crystal, system, theory, remark, result
monoclinic Ga2O3, "defect pair of an Al substitutional on Ga and a Ti substitutional on Ga (Al_{Ga}–Ti_{Ga}), charge 0, spin 1/2, on the Ga site with 6 O at a mean 2.00 Å and the Ga site with 6 O at a mean 2.00 Å, about C1 symmetry, nucleus: Al with 6 O at 1.87 to 2.00 Å, part of the defect, 3.04 Å from the atom with the most spin", PBEsol on HSE06 geometries, -, aluminum-27 nuclear quadrupole coupling eQV_zz/h -1.58 MHz; site spin magnetisation (Voronoi-cell integration) 0.006 electrons
amorphous Ga-Zn oxide (Ga:Zn = 2:1), "O atom (bonded to 2 Ga and 1 Zn; 3.57 Å from the defect) at interstitial H (charge +1; as a hydroxyl; nearest metals Ga at 2.4 Å, Zn at 2.5 Å, Ga at 2.5 Å, Ga at 2.6 Å and Zn at 3.3 Å)", r2SCAN, such values missed their lab check; a learned potential made the glass, ¹⁷O quadrupolar coupling constant C_Q 5.47 MHz; η_Q 0.37
cubic Y2O3, "Bi substitutional on Y (Bi_{Y}), charge -3, spin 1/2, on the Y site with 6 O at a mean 2.28 Å, about C1 symmetry, nucleus: Y with 6 O at 2.13 to 2.48 Å, 3.28 Å from the atom with the most spin", HSE06, this charge is never the stable one, site spin magnetisation (Voronoi-cell integration) 0.083 electrons; s-orbital spin population in the atom's PAW sphere 0.003 electrons; net p-electron spin within the atom's projector augmented-wave sphere 0.015 electrons; integrated d spin density inside the atomic PAW sphere 0.042 electrons; atomic f spin population ρ_f (PAW sphere) 0.004 electrons
HCO on EtCp-precovered Ir(211) (1.6 EtCp/nm²), surface cell area 1.82 nm², RPBE//rev-vdW-DF2, the same calculation in rev-vdW-DF2 missed its lab check on clean surfaces, "formation energy taking CH4(g), H2O(g) and H2(g) as reference states 1.25 eV"
bare ZrN(100), "ordered monolayer of the amine C6H7N (R-NH2 → RNH2*, R = phenyl), 3.82 molecules per nm², 2 per cell", BEEF-vdW on rev-vdW-DF2 geometries, this kind of calculation missed its lab check; such changes were mostly too negative, ΔΦ -0.46 eV
"fluorinated alpha-Al2O3(0001) with 15.3 bridging F/nm², following adsorption of 4.4 HF/nm²", 1.37 nm² surface cell, HSE06//r2SCAN+rVV10, "a rebuilt layer, which a real surface needn't reach", "E_vac(modified) − E_vac(unmodified), each relative to the potential deep in the slab 0.19 eV"
"SiO2(101) (α-cristobalite, 4.9 single silanols/nm²)", "band of the Si-O stretch of OH bonded to Hf and Si (mixed with the torsion of OH bonded to Si; 2 modes per cell) at the reacting site before the step Hf-O-H* + AlMe3 → Hf-O-AlMe2* + CH4 (earlier: HfCl4 binds at O-H and loses Cl as HCl, then H2O replaces the grafted group's Cl with OH, releasing HCl (three times)), cell area 1.6 nm²", rev-vdW-DF2, -, ⟨d⟩ of the stretching bonds 1.682 Å
gaseous SiF3(SMe), name: trifluoro(methanethiolato)silane, G0W0@ωB97X-D3(BJ)//ωB97X-D3(BJ), not checked against measurements, "binding energy of occupied level 11 counted down from the HOMO, degenerate levels counted once 21.8 eV; binding energy of occupied level 12 counted down from the HOMO, degenerate levels counted once 25.0 eV; binding energy of occupied level 13 counted down from the HOMO, degenerate levels counted once 37.8 eV; binding energy of occupied level 14 counted down from the HOMO, degenerate levels counted once 38.6 eV"
slab of Si(110) whose top-layer atoms are each capped with one H, "etch step (*Si)(*SiH)2SiH + F2(g) → (*Si)(*SiH)2SiF + HF(g) (F2 replacing H), 1.25 nm² surface cell", HSE06-D3(BJ)//r2SCAN+rVV10 with a CCSD(T) cluster correction, "r2SCAN+rVV10 missed its lab check on barriers; a lower path may exist; for an etchant aimed at that atom, though a free one may go elsewhere; no saddle was found; the molecule's second half may instead land elsewhere or escape", "overall activation energy (maximum energy rise from any state to any later state, desorption included) 0.09 eV"
(010)-oriented monoclinic HfO2 between two (001)-oriented TiN electrodes with O added at an areal density of 7.5 nm⁻², O atom (bonded to 3 Hf at 2.03 to 2.08 Å; 0.2 Å from the defect's centre; 4.2 Å into the monoclinic HfO2(010) from the electrode's outer plane) at an O vacancy (4.1 Å into the monoclinic HfO2(010) from the electrode's outer plane) in a stack, LAK ΔSCF on r2SCAN geometries, atoms' shifts narrowly missed their lab check; one small model of the interface; includes a wider rearrangement of the stack; atoms move off their sites; the defect has rebonded away from its first site; a lower structure may be missing; the oxide's binding energies are probably too high, "O 1s XPS peak position in binding energy (E_F = 0, calibrated to one measured peak) 530.65 eV"
Al diffusion along the bcc-Mo Σ13 (510)[001] symmetrical tilt grain boundary, -, RPBE, the same calculation in r2SCAN missed its lab check; may depend on the cell's width, "vacancy-mediated migration barrier of substitutional Al on Mo sites along [001], as an Al–vacancy pair 1.63 eV; Al interstitial/interstitialcy migration energy, [1-50] direction 3.95 eV"
In-Ga-O in the amorphous phase (In:Ga at. ratio 2:1), "O atom (bonded to 1 In and 2 Ga; to 2 In and 2 Ga without the defect; 2.63 Å from the defect) at interstitial H (charge -1; as a hydroxyl; nearest metals In at 2.6 Å, In at 2.8 Å, In at 2.8 Å, In at 2.8 Å and Ga at 2.8 Å)", HSE06 on r2SCAN geometries, "such values missed their lab check; a learned potential made the glass; metals trap two of the electrons, and in HSE06 such forms are almost never as stable as charge +1; includes a lasting rearrangement of the glass", ¹⁷O quadrupolar coupling constant C_Q 5.32 MHz